Calculated properties

P2SSe2 (space group C2/m) / LDA (remark: doubtful: it relaxed to a cell whose proportions differ from the given one's by over 8%) / K_0: 44 GPa
tetragonal NaLiAl2Se4 (space group I-4) / LDA / formation energy per atom: -1.0 eV atom⁻¹
tetragonal W2Al (space group I4/mcm), in the unit cell of Nb2Al / r²SCAN / out-of-plane (c-axis) ρλ product: 10.12 10⁻¹⁶ Ω m²
tetragonal K2AsOF5 (space group I4mm) / PBEsol / static ε_r: 6
orthorhombic Al4As3Bi (space group Amm2), in the unit cell of Ga4As3Bi / r²SCAN / calculated direct gap E_g,dir: 0.648 eV
Sr4AsI5 (space group C2/m) / HSE06 / volume: 43 Å³/atom
PtAg5 (space group P-6m2) / HSE12s / near-Fermi-level density of states (DOS, window half-width ≈ 0.2 eV): 0.253 states/eV per atom
cubic MgPtIn (space group F-43m) / PBEsol / frequency of the lowest Γ-point optical mode (negative values denote imaginary frequencies): 141.7 cm-1 / electron-phonon coupling constant λ: 0.306 / electron MFP at 300 K: 17.24 nm
rhombohedral LaBiAl2O6 (space group R3) / PBEsol / static ε_r: 49
monoclinic LiMnO2 (space group P2/c) / HSE06 / calculated energy gap: 3.5 eV
trigonal Pb2HgSe2Te (space group P-3m1) / PBEsol / formation energy per atom: -0.3 eV atom⁻¹
ZrTa2NbSi2 (space group Cm) / MACE-MPA-0 (machine-learned potential) / G_H: 101.1 GPa / Hill Young's modulus E_H: 259.9 GPa / Poisson's ratio (Voigt–Reuss–Hill average): 0.286 / longitudinal wave speed c_L in a polycrystal: 5.857 km/s / transverse elastic wave velocity in the polycrystal: 3.209 km/s / elastic-constant Debye temperature T_D: 414.4 K
cubic Nb3Ru (space group Fm-3m), at 15 gigapascals / AM05 / calculated energy gap: 0.0 eV
tetragonal WRhPtNi (space group I-4m2) / PET-OMat-S (machine-learned potential) / formation energy per atom: -0.3 eV atom⁻¹
rhombohedral Mg2SSe (space group R-3m), under biaxial strain of -2% in the (0001) plane / LDA / E(ε) − E(0): 7.340 meV per atom / direction-averaged in-plane stress σ_ip (positive for tension): -3.282 GPa
rhombohedral MgHg3SeTe3 (space group R3m), ε_biax = +1.6% in the (0001) plane, all other strains zero / r²SCAN / mean distance to the closest neighbouring atom: 2.793 Å / minimum first-shell coordination distance d_min of Hg: 2.694 Å / largest Hg–ligand distance in the first coordination shell: 2.873 Å
Nb2W3Ta4 (space group P-3m1) / HSE12s / calculated energy gap: 0.0 eV
trigonal BaTiP2S8 (space group P-3), under biaxial strain of +3% in the (0001) plane / r²SCAN (remark: doubtful) / static ε_r: 29
monoclinic Al2SSe2 (space group Cm) / r²SCAN / mean distance d_avg of the 4 nearest atoms from the Al site: 2.355 Å
monoclinic Ag3ZrF7 (space group Cm) / r²SCAN (remark: doubtful) / orientationally averaged effective hole mass (harmonic average): 7.551 mₑ
tetragonal Mg2GeSiN4 (space group I-4) / PBEsol (remark: without LO-TO splitting) / top zone-centre optical mode: 808 cm-1
KAg3ZrSe4 (space group P-43m) / PET-OMat-S (machine-learned potential) / G_H: 4.41 GPa / Hill Young's modulus E_H: 12.57 GPa / elastic stiffness coefficient c11: 43.79 GPa / elastic stiffness coefficient c12: 20.15 GPa / elastic stiffness coefficient c44: 1.95 GPa / Poisson's ratio (Voigt–Reuss–Hill average): 0.425
trigonal Al2BP3 (space group P3m1), uniaxially strained by +2% along [0001] / rSCAN / calculated direct gap E_g,dir: 1.582 eV
trigonal Cu2HfAs2 (space group P-3m1) / LDA (remark: doubtful: it includes the strain energy of another functional's geometry) / formation energy per atom: -0.4 eV atom⁻¹
RhCu2Al (space group I4/mmm) / LDA / volume: 12 Å³/atom
alpha-Ti (space group P6_3/mmc), under +1.5% shear between [11-20] and [1-100] / LDA / near-Fermi-level density of states (DOS, window half-width ≈ 0.2 eV): 1.139 states/eV per atom / mean magnitude of the group velocity on the Fermi surface: 2.690 10⁵ m/s / E(ε) − E(0): 0.502 meV per atom / shear stress τ: 0.469 GPa
rhombohedral Cd3Hg2SeTe4 (space group R3m), under biaxial strain of -1.6% in the (10-10) plane / SevenNet-0 (machine-learned potential) / frequency of the lowest Γ-point optical mode (negative values denote imaginary frequencies): 15.47 cm-1
tetragonal LiAgZnGeTe4 (space group I-4) / r²SCAN / formation energy per atom: -0.4 eV atom⁻¹
orthorhombic TiRu5 (space group Cmmm) / HSE03 / near-Fermi-level density of states (DOS, window half-width ≈ 0.2 eV): 0.736 states/eV per atom
LaZnSi (space group P-6m2) / r²SCAN / near-Fermi-level density of states (DOS, window half-width ≈ 0.2 eV): 0.676 states/eV per atom / mean magnitude of the group velocity on the Fermi surface: 3.395 10⁵ m/s / polarization-averaged intraband plasma energy: 3.426 eV / basal-plane Drude plasma energy ħω_p: 3.664 eV / bare c-axis plasma frequency ω_p,c: 2.892 eV / ρ × λ (directional average): 18.48 10⁻¹⁶ Ω m²
orthorhombic HfRhPtPd (space group Pmmm) / SevenNet-l3i5 (machine-learned potential) / formation energy per atom: -0.9 eV atom⁻¹
hexagonal Sc3AlN (space group P6_3/mmc) / r²SCAN / formation energy per atom: -1.1 eV atom⁻¹